formula & space group & method & remark & average of the 3 shortest interatomic distances from the In site [Å] \\
\hline
InB7N8 & Cm & PBE+D3(BJ) & - & 2.142 \\
In2SrBaAs2 & Pm & GGA-PBEsol & - & 2.805 \\
AlInO3 & R3m & r²SCAN & doubtful & 2.209 \\